r2SCAN run on NpRu2Si2 in I4/mmm finished: highest Γ-point phonon frequency without LO–TO splitting = 391 1/cm